Calculated properties

Calculations on the (010) Ag₂GeTe₃ surface (#9) (6.7 Å film) with HSE06 yield a surface energy of 0.26 J/m^2.
Calculations on Se substituting for S (site 1 of 2) in CdS (Pmmn) (1 in 12) with PBEsol yield a substitutional energy of 0.19 eV.
With HSE06, we obtain for an Au-for-Pt substitution (9-fold site) in Pt₃LaB (#99) (5.56% Au) a density of electronic states g(E) within roughly 0.4 eV on either side of the Fermi level of 0.205 states/eV per atom.
Calculations on the (010) CuLaSrSe₃ surface (#11) (6.2 Å film) with HISS+SOC yield a calculated Eg^dir of 2.276 eV.
With PBEsol, we obtain for a Ga-for-As substitution in SnAu₂Ba₂As (#187) (1 in 4) a density of electronic states g(E) within roughly 0.4 eV on either side of the Fermi level of 0.578 states/eV per atom.
Calculations on the (110) Al₃CuAg₄ surface (#10) (9.8 Å film) with r²SCAN+D4+SOC yield a density of electronic states g(E) within roughly 0.2 eV on either side of the Fermi level of 0.279 states/eV per atom.
With HSE06+D3, we obtain for a two-dimensional crystal of Mo₂SSe₃ (#26) (1 layer) an energy of cleavage of 0.35 J/m^2.
With r2SCAN, we obtain for a Sn-for-Sb substitution in Ga₂Hf₅Sb (#69) (1 in 4) a substitutional energy of 0.57 eV.
With r2SCAN, we obtain for the (10-11) surface of Pt7Ag6 (R-3m) (13.5 Å film) a mean distance to the closest neighbouring atom of 2.698 Å, a film thickness (nucleus to nucleus) of 12.69 Å and a minimum distance between any two atoms of 2.604 Å.
With r2SCAN, we obtain for an As-for-P substitution (site 1 of 3) in Co₁₂Y₂P₇ (#174) (1 in 14) a substitutional energy of 1.11 eV.
With HSE06, we obtain for P substituting for Se (site 1 of 3) in Zn7S4Se3 (R3m) (1 in 9) (remark: doubtful: it includes the strain energy of another functional's geometry) a substitutional energy of 2.40 eV.
With r²SCAN+rVV10, we obtain for a Pt-for-Ni substitution in NiNb₃ (#223) (1 in 8) a density of electronic states g(E) within roughly 0.4 eV on either side of the Fermi level of 1.070 states/eV per atom.
With PBEsol, we obtain for AgCuLu₂Ba₂S₆ (#38) a CBM effective mass of 0.60 m0.
With PBEsol, we obtain for a neutral Al-site vacancy in Al₂GaIn₂N₅ (#119) (50-atom cell, from the pure elements) a formation energy of 9.14 eV.
Calculations on the (100) Zn₃Zr₂ surface (#127) (6.5 Å film) with PBEsol yield a workfunction of 3.42 eV.
Calculations on the (11-20) surface of CsMnInCl6 (P312) (6.5 Å film) with HSE06 yield a CBM depth below vacuum of 3.51 eV.